Computed values

[ωB97M-V//ωB97X-D3(BJ)] gas-phase protolysis Ir(C2H4)2Cp + HCOOH → Ir(C2H4)2(HCOO) + CpH (remark: this method missed its lab check on transition metals' reaction enthalpies): reaction enthalpy ΔH_r (298 K) = 101.4 kJ/mol, Gibbs free energy change for the reaction at 100 °C and 1 bar = 98.9 kJ/mol, Gibbs free energy change for the reaction at 200 °C and 1 bar = 98.0 kJ/mol, Gibbs free energy change for the reaction at 300 °C and 1 bar = 97.1 kJ/mol, Gibbs free energy change for the reaction at 400 °C and 1 bar = 96.2 kJ/mol
[r²SCAN+rVV10//rev-vdW-DF2] CH3CHCHC adsorbed on Al-terminated γ-TiAl(110) (remark: the same calculation in rev-vdW-DF2 missed its lab check; the slab's lower magnetic state isn't used): ΔE_form (ref. CH4(g) and H2(g)) = 4.00 eV
[CCSD(T) with measured sublimation enthalpies and rev-vdW-DF2's formation energy of the solid] reaction Ti(N(CH3)2)4(g) + 4 SiH3Cl(g) → TiSi2(s) + 4 CH3NCH2(g) + 2 SiCl2(g) + 8 H2(g): enthalpy of reaction at 298 K = 6.65 eV
[DFT-PBEsol] diamond (carbon), fluorine interstitial defect, uncharged, spin magnetic moment 1 μ_B (remark: from a small supercell, whose images affect the defect strongly): minimum fluorine–carbon separation r_min = 1.31 Å, F–C distance to the 2nd nearest C atom = 1.53 Å, separation between fluorine and its 3rd closest neighbouring carbon atom = 1.88 Å, F–C distance (4th to 5th nearest C atoms) = 1.97 Å
[r²SCAN+rVV10//rev-vdW-DF2] reaction Ru(acac)2(CO)2* → Ru(acac)(CO)2* + acac* on Ru(0001) precovered with 1.3 acac per nm², 1.59 nm² cell, acac: acetylacetonate (remark: the same calculation in rev-vdW-DF2 missed its lab check on clean surfaces' barriers; the barrier may be too high, as the path starts above the reactants' lowest state; any barrier to entering the layer is left out; the saddle is mainly another motion than the bond's breaking): apparent activation energy relative to the gas-phase reactant = -2.45 eV
[optB88-vdW//rev-vdW-DF2] dissociation of SiI2N(C(CH3)(NCH3))(CH3)* into Me-amd* and SiI2* on Co/Si-terminated CoSi(100), Me-amd: N,N'-dimethylacetamidinate (remark: not checked against measurements): reaction energy with each species adsorbed separately = -0.87 eV
[rev-vdW-DF2//r²SCAN+rVV10] SiF4 adsorbate on the (101) surface of α-cristobalite SiO2 bearing 2.4 Me3SiO– and 2.4 OH groups per nm², not dissociated, surface concentration 0.61E14 cm-2 (remark: not checked against measurements; one of several forms of this termination; at best metastable, as a reacted form is lower in r2SCAN+rVV10): E_ad (negative values indicate attraction to the surface) = -0.28 eV
[RPBE//r²SCAN+rVV10] otherwise clean Si(001)-2×1, strained by −1.5% in its plane, reaction BH2* → BH* + H* (decomposition of an adsorbed fragment; the group's H moves to a surface Si atom that is three or more bonds from its site, and its B atom bonds to a surface Si atom that is two bonds from its site) at the two atoms of one dimer (Si-BH2 and Si-H), 2.29 nm² cell (remark: not checked against measurements; the initial surface has a lower form; the surface rearranged as it relaxed): E_rxn to the product, at the best site located = -0.90 eV
[RPBE] CaF2-type cobalt disilicide, tungsten-on-cobalt substitution paired with a vacancy on the cobalt sublattice, at the lowest point of the migration energy curve (remark: not checked against measurements): P_min, lowest principal value of the elastic dipole tensor P_ij (P > 0 for expansion) = 3.4 eV, intermediate eigenvalue of the elastic dipole tensor (positive for lattice expansion) = 7.2 eV, largest principal value of the elastic dipole tensor (positive for lattice expansion) = 7.9 eV
[LAK on r²SCAN geometries] a-InGaZnO4, O atom (bonded to 2 Ga and 1 Zn; 2.84 Å from the defect) at an O vacancy (charge +2; the missing O was bonded to 1 In, 1 Ga and 1 Zn; nearest metals In at 1.7 Å, Zn at 2.1 Å, Zn at 3.0 Å, Ga at 3.1 Å and Ga at 3.4 Å) (remark: such values missed their lab check; a learned potential made the glass; includes a lasting rearrangement of the glass; the sign means little, as η is near 1): C_Q(¹⁷O) = -4.05 MHz
[DFT-PBEsol] single layer of SnS-type GeSe, at -2% strain along the armchair axis with the other axis held, in a form with no polar shift, on the polar form's lattice (remark: not checked against measurements): energy relative to the polar phase = 12.77 meV per 4-atom cell
[RPBE//r²SCAN+rVV10] Al2O3(0001) (α phase, bare surface), reaction Al(CH3COO)* + CH3COOH(g) → Al(CH3COO)2* + H* (on O) at a top Al atom (originally bonded to 3 O), periodic surface cell, 1.37 nm² in area (remark: not checked against measurements): reaction energy for uptake of the ligand = -2.27 eV
[r²SCAN+rVV10] monoclinic (P21/c) Hf0.5Zr0.5O2 with Si on 6.25% of the cation sites and uncompensated vacancies on 3.12% of the O sites, stress-free, one quasi-random Hf15Zr15Si2O62 cell: effective CN of Si = 3.4, mean bond length at Si sites = 1.753 Å, effective CN of Hf = 6.5, mean bond length at Hf sites = 2.117 Å, effective CN of Zr = 6.3, mean bond length at Zr sites = 2.126 Å
[HSE06 on r²SCAN geometries] I2 stacking fault on (0001) in a random wurtzite Zn0.917Cd0.083O alloy, solute atoms not allowed to segregate (remark: the same calculation in r2SCAN missed its lab check): fault energy = 82.7 mJ/m²
[r²SCAN+rVV10] hydroxylated MgO(111), with 13.1 bridging OH per nm², band of the O-H stretch of weakly hydrogen-bonded OH bonded to three Mg (one mode per cell) at the reacting site after the step O-H* + MoO2Cl2 → O-MoO2Cl* + HCl, computational cell 0.9 nm² in area (remark: such values missed their lab check in r2SCAN+rVV10; the product may have lower forms): harmonic frequency ω = 3784 cm⁻¹, ν̃_harm with H replaced by ²H = 2756 cm⁻¹
[r²SCAN-D4//ωB97X-D3(BJ)] gas-phase DEA reaction ClF3 + e⁻ → ClF2⁻ + F (remark: not checked against measurements): thermodynamic threshold (T = 0 K) = -2.47 eV
[a collision-limit estimate on PBE0-D3(BJ)] gas-phase reaction SiH2(PMe3) → SiH2 + PMe3 (remark: not checked against measurements): upper bound on log10(k∞/s⁻¹) at 200 °C = -3.5, upper bound on log10(k∞/s⁻¹) at 300 °C = 0.1, upper bound on log10(k∞/s⁻¹) at 400 °C = 2.6
[PBEsol on HSE06 geometries] Si2N2O [Cmc21], Zn on Si's site, charge +1, spin 3/2, about C1 symmetry, nucleus: O with 2 Si at 1.61 to 1.64 Å, 3.57 Å from the atom with the most spin (remark: not fully relaxed): Fermi contact hyperfine coupling a_iso of ¹⁷O = -3.27 MHz, uniaxial hyperfine constant b of the oxygen-17 nucleus (A∥ = a + 2b) = -1.60 MHz, ¹⁷O NQCC = -4.60 MHz, ∫(ρ↑ − ρ↓) dV over the atom's Voronoi cell = 0.029 electrons
[scalar-relativistic r²SCAN] free pair of neutral phosphorus and strontium atoms, lowest-lying electronic state obtained: energy of the HOMO with the atoms 1.8 Å apart = -3.33 eV, energy of the HOMO with the atoms 2 Å apart = -3.89 eV, energy of the HOMO with the atoms 2.2 Å apart = -3.55 eV, energy of the HOMO with the atoms 2.4 Å apart = -3.67 eV
[rev-vdW-DF2] surface reaction Ta(CH3)2_ads → Ta(CH3)_ads + CH3_ads on Al3Ta(110), Al termination (remark: the saddle has no imaginary mode on a rigid slab): Ta-C bond length in the transition state (breaking bond) = 3.27 Å, net Bader charge of the adsorbate at the transition state = -1.34 e, ZPVE correction to the forward barrier height = -0.02 eV
[HSE06 on r²SCAN geometries] amorphous In-Ga-Zn oxide (In:Ga:Zn = 4:2:3), O atom (bonded to 2 In and 1 Ga at 1.86 to 2.18 Å), defect-free, quenched sample 5 (remark: such values missed their lab check; a learned potential made the glass; the sign means little, as η is near 1): C_Q(¹⁷O) = 2.46 MHz
[r²SCAN + Boltzmann transport with a constant mean free path] lutetium monosilicide [Cmcm], structure optimized with r2SCAN, axes chosen so that b > a > c (remark: not checked against measurements): transverse ordinary magnetoresistance Δρ/ρ_0 (three-axis mean, B × mean free path = 100 T·nm) = 0.60 %, transverse ordinary magnetoresistance Δρ/ρ_0 (three-axis mean, B × mean free path = 1000 T·nm) = 30 %, three-axis-averaged longitudinal orbital magnetoresistance at Bλ = 100 T·nm = 0.31 %, three-axis-averaged longitudinal orbital magnetoresistance at Bλ = 1000 T·nm = 15 %
[ωB97M-V/SMD//B3LYP-D4 with 12 explicit outer waters] aqueous species TiO(C2O4)(OH)2²⁻, square pyramidal, singlet, ligand bound by 2 carboxyl O; ligand, in any protonation state: oxalate: net IAO charge on the outer-sphere waters = -0.50 e
[transition-state theory on rev-vdW-DF2//r²SCAN+rVV10 (no better than guessing on published processes)] TiN(100) (bare) versus OH-terminated a-SiO2 at 4.1 per nm², initial uptake of bis(tert-butylimido)bis(dimethylamido)molybdenum after the inhibitor bis(dimethylamino)dimethylsilane (100 Pa; a full layer wherever it stays), p_precursor = 10 Pa (remark: this method missed its lab check on sticking probabilities; first steps on ideal surfaces, not a film's selectivity; one patch of a glass that a learned potential made; the slab has a lower form; this approach missed its lab check on selectivity; uptake on SiO2 is rough; uptake on TiN(100) may be too low): orders of magnitude in uptake-rate ratio, TiN(100) over SiO2, at 150 °C = 16.8, orders of magnitude in uptake-rate ratio, TiN(100) over SiO2, at 250 °C = 15.9